{"formula": "2H-BaNiO3", "sg": "P63/mmc", "xc": "r²SCAN+U+rVV10", "bulk modulus [GPa]": 104}
{"formula": "MgGa10O16", "sg": "#160", "case": "temperature: 300", "xc": "Boltzmann equation in the hybrid HSE06", "mean lattice thermal conductivity at 300 K by the Boltzmann equation in HSE06 [W/(m K)]": 12.49, "lattice thermal conductivity in its worst direction at 300 K by the Boltzmann equation in HSE06 [W/(m K)]": 12.18, "ratio of the best direction's lattice thermal conductivity to the worst's at 300 K by the Boltzmann equation in HSE06": 1.08, "mean width of the phonons, as a share of their frequency, at 300 K by the Boltzmann equation in HSE06 [%]": 1.73, "share of the lattice thermal conductivity that is tunnelling between modes at 300 K by the Boltzmann equation in HSE06 [%]": 7.60}
{"formula": "Tb7RhI12", "sg": "R-3", "xc": "hybrid DFT (HSE06)", "remark": "4f moments left out", "net moment [μB/atom]": 0.00}
{"formula": "CuCrSnS4(1 0 0) surface", "sg": "#91", "xc": "DFT (r2SCAN)", "surface energy [J/m2]": 0.72}
{"formula": "2H-tungsten(IV) sulfide", "xc": "r²SCAN+rVV10", "density [g/cm³]": 7.58, "energy above competing phases [meV/atom]": -916, "cohesive energy [eV/atom]": 5.77, "expt.": "density = 7.6 g/cm³ (hexagonal, 298 K), cohesive energy = 5.78 eV per atom"}
{"formula": "strontium samarium oxide", "sg": "#227", "xc": "DFT (r2SCAN)", "lattice thermal conductivity along a at 300 K by the Boltzmann equation in r2SCAN [W/(m K)]": 11.67, "lattice thermal conductivity along b at 300 K by the Boltzmann equation in r2SCAN [W/(m K)]": 11.67, "lattice thermal conductivity along c at 300 K by the Boltzmann equation in r2SCAN [W/(m K)]": 11.67, "free path beyond which half of the heat is carried at 300 K by the Boltzmann equation in r2SCAN [nm]": 134.7, "mean lattice thermal conductivity with one isotope of each element at 300 K by the Boltzmann equation in r2SCAN [W/(m K)]": 11.88, "share of the heat-carrying phonons' scattering that is by four-phonon collisions at 300 K by the Boltzmann equation in r2SCAN [%]": 3.8}
{"formula": "rhombohedral lanthanum aluminum oxide", "sg": "#167", "xc": "DD-r²SCANH with spin-orbit coupling", "theoretical band gap [eV]": 6.25, "expt.": "band gap = 5.6 eV (perovskite)"}
{"formula": "MnTiO4", "sg": "#14", "xc": "hybrid DFT (HSE06)", "highest vibration at Γ, without the longitudinal shift, in HSE06 [cm⁻¹]": 821, "strength of the strongest infrared line in HSE06 [km/mol per formula unit]": 3792, "strength per volume of all the infrared lines in HSE06 [km/mol per Å³]": 206.95, "share of the strongest infrared line in the strength of all, in HSE06 [%]": 31, "frequency of the strongest infrared line in HSE06 [cm⁻¹]": 354}
{"formula": "Sr2GaGeP", "sg": "#36", "xc": "hybrid DFT (HSE06)", "theoretical band gap [eV]": 0.00}
{"formula": "LiY6Ni2(1 0 0) surface", "sg": "#71", "case": "spin-unpolarized", "xc": "DFT-PBEsol", "work function [eV]": 2.95}
{"formula": "In3Se4", "sg": "#166", "xc": "DFT (r2SCAN)", "net moment [μB/atom]": 0.00}
{"formula": "CdGa4As4S", "sg": "R3m", "xc": "DFT (r2SCAN)", "electronic permittivity by r2SCAN": 10.35}